Within HSE12, monoclinic TiMoS$_{4}$ (Pm) is found to have a near-Fermi-level density of states (DOS, window half-width ≈ 0.4 eV) of 0.243 states/eV per atom.
trigonal Sb$_{5}$AsP$_{6}$ (P31m) was studied in rVV10, where its near-Fermi-level density of states (DOS, window half-width ≈ 0.4 eV) equals 0.184 states/eV per atom, its Voigt–Reuss–Hill shear modulus equals 15.37 GPa, its modulus of elasticity (Hill average) equals 38.16 GPa, its maximum phonon frequency at Γ (simulation cell) equals 343.6 cm^-1, its excess enthalpy over a mechanical mixture of P$\bar{3}$m1 AsP and P$\bar{3}$m1 SbP equals 5.248 meV/atom and its polycrystalline Poisson's ratio ν (Hill average) equals 0.241.